First-principles data

crystal & symmetry & system & method & epitaxial strain on MgO(001) (best simple match) [%] & lattice mismatch strain on MgO(001) (best symmetry-preserving match) [%] & misfit strain for the best simple symmetry-preserving match to MgO(001) [%] & minimum matching area on MgO(001) within 2% lattice mismatch [Å²] \\
\hline
tetragonal W$_5$SiB$_2$ & I4/mcm & substrate: MgO(001) & r2SCAN meta-GGA & 1.8 & 1.8 & 1.8 & 35 \\